Simulation summary

formula, space group, method, remark, heat of formation [eV atom⁻¹]
SrLaAgIn, "F-43m, no. 216", MACE-MPA-0 (machine-learned potential), -, -0.37
Fr2YInI6, "Fm-3m, no. 225", DFT-HSE06, -, -1.49
Na3Ag3SbAs, "R3m, no. 160", DFT-HSE06, -, -0.32
CaMoN2, P63/mmc, DFT-PBEsol, -, -1.12
HfNbSi, Ima2, DFT-PBEsol, -, -0.72
MgHg4O5, I4/m, DFT-r2SCAN, -, -0.75
GaAl2N2Sb, "P21, no. 4", SCAN, doubtful: it includes the strain energy of another functional's geometry, -0.60
BeAl2Te4, "I-4, no. 82", LAK, doubtful: it includes the strain energy of another functional's geometry, -0.45
MoTa4NbC6, P3m1, DFT-PBEsol, -, -0.55
ZrVAl2, "P4/mmm, no. 123", DFT-HSE06, -, -0.32
MgZnSiS4, "Imma, no. 74", AM05, doubtful: it includes the strain energy of another functional's geometry, -0.70
Rb2TlAsO4, Imm2, DFT-r2SCAN, -, -1.63
Cu2Ga2SeSTe2, "C2, no. 5", MACE-MPA-0+D3(BJ) (machine-learned potential), -, -0.36
Hf2Ti2Ru, "R-3m, no. 166", SCAN+rVV10, -, -0.44
HfTaF6, "Fm-3m, no. 225", DFT-HSE06, "doubtful: a missing or small moment may come from starting with too little spin, or none", -2.82
In4RhCu, I422, DFT-PBEsol, -, -0.21
MoAl5, "R-3c, no. 167", DFT-HSE06, doubtful: it includes the strain energy of another functional's geometry, -0.27
BaIrRh, "Imma, no. 74", DFT-PBEsol, -, -0.09
Ti2Pt2Pd2InAl, "P-4m2, no. 115", DFT (LDA), doubtful: it includes the strain energy of another functional's geometry, -0.79
MgHg2ZnTe2S2, Fmm2, DFT-HSE06, -, -0.60
A15 Mo3Sn, "Pm-3n, no. 223", DFT-PBEsol, -, 0.01
SrGaAlS4, "P4/nbm, no. 125", PBEsol+D3, -, -1.51
Mg2ScTaO6, "R3, no. 146", MACE-MPA-0 (machine-learned potential), -, -3.16
Mg2Pd3Zn, "P4/mmm, no. 123", MACE-MPA-0 (machine-learned potential), doubtful: it relaxed to a cell whose proportions differ from the given one's by over 8%, -0.68
Ta4CuAgAl6, "C2/m, no. 12", DFT (LDA), doubtful: it includes the strain energy of another functional's geometry, -0.18
Mg2Zn3STe4, R3m, vdW-DF-cx, -, -0.55
CGeSi6, "Amm2, no. 38", DFT-PBEsol, -, 0.22
iron(III) niobate, "Pnc2, no. 30", DFT-HSE06, not the ground state, -2.32
W5Mo3, P4/mmm, DFT-HSE06, -, 0.00
CaLa2Mg, "P4mm, no. 99", SCAN, doubtful: it includes the strain energy of another functional's geometry, -0.03
BeCuAuSiSe4, I-4, PET-OMAD-S (machine-learned potential), -, -0.29
CaCd2La, "Fm-3m, no. 225", PET-OMAD-S (machine-learned potential), -, -0.36